Computed values

With DFT (PBEsol), we obtain for Co-site Ni (Ni$_{\mathrm{Co}}$) in Co$_2$La$_5$Te (Fmmm) (substitution level 1/8) a density of states within about 0.4 eV of the Fermi level of 1.059 states/eV per atom. Calculations on Rh-site Pt (Pt$_{\mathrm{Rh}}$) (next to 3 Ge and 8 Zn) in Zn$_4$Rh$_2$GeSi (P$\bar{6}$m2) (substitution level 1/8) with r2SCAN+SOC yield a density of states within about 0.4 eV of the Fermi level of 0.168 states/eV per atom. With DFT (LDA), we obtain for Fe-site Ru (Ru$_{\mathrm{Fe}}$) in FeMnSi$_2$ (P4/mmm) (substitution level 1/8) a density of states within about 0.4 eV of the Fermi level of 0.716 states/eV per atom. Calculations on Ga-site Al (Al$_{\mathrm{Ga}}$) (4-fold site) in Ga$_4$CoRuSc$_3$ (P3) (substitution level 1/12) with DFT (PBEsol) yield a density of states within about 0.4 eV of the Fermi level of 0.556 states/eV per atom.